Simulation summary

formula & system & method & remark & binding energy (positive if bound) relative to interstitial H 4.3 Å into the β-Ga2O3 (Fermi level at the VBM of β-Ga2O3) [eV] & binding energy (positive if bound) relative to interstitial H 4.3 Å into the β-Ga2O3 (Fermi level at mid-gap of β-Ga2O3) [eV] \\
\hline
Sn on Ga's site with added H near the interface of amorphous Al2O3 on β-Ga2O3(-201) & site 0.5 Å deep in the β-Ga$_2$O$_3$ layer from interface 1 & r2SCAN & one site in one model; not checked against measurements & -0.05 & -0.05 \\